Computed values

Within harmonic transition-state theory on RPBE//rev-vdW-DF2, the reaction RuO(OH)* + H* → RuO* + H2O* on Ru(10-15) is found to have a log10 k$_{fwd}$ (s⁻¹ per site, unit coverages) at 200 °C of -2.3, a log10 k$_{fwd}$ (s⁻¹ per site, unit coverages) at 300 °C of 0.4, a log10 k$_{fwd}$ (s⁻¹ per site, unit coverages) at 400 °C of 2.4 and a common logarithm of the rate constant of the back reaction in s⁻¹ per site, at 300 °C and unit coverages of 2.4.